With r2SCAN, we obtain for Mo$_{2}$NbO$_{6}$ (space group P4$_{2}$/mnm, tetragonal) (-3% biaxial strain in the (100) plane) a lattice constant c of 8.283 Å, a density of 6.336 g/cm³, a mean distance to the nearest neighbour of 1.976 Å, a shortest distance from O to its first shell of neighbours of 1.941 Å, a longest distance from O to its first shell of neighbours of 2.088 Å and a strain normal to the (100) plane of 3.374 %. With HSE06, we obtain for AgBa$_{2}$O$_{6}$Sb (space group I4/m, tetragonal) (+2.4% uniaxial strain along [001], other dimensions held) a mean distance to the nearest neighbour of 2.150 Å, a shortest distance from Ag to its first shell of neighbours of 2.008 Å and a longest distance from Ag to its first shell of neighbours of 2.008 Å. With PBEsol, we obtain for HfIrPd (space group Cmcm, orthorhombic) a lowest optical phonon at the zone centre (negative if imaginary) of 40.29 cm⁻¹. With PBEsol, we obtain for AuCu$_{7}$Pt (space group Imm2, orthorhombic) (+1.6% biaxial strain in the (100) plane) a density of states within about 0.2 eV of the Fermi level of 0.338 states/eV per atom, an energy relative to the unstrained cell of 4.702 meV/atom and a mean in-plane stress, positive in tension of 3.999 GPa.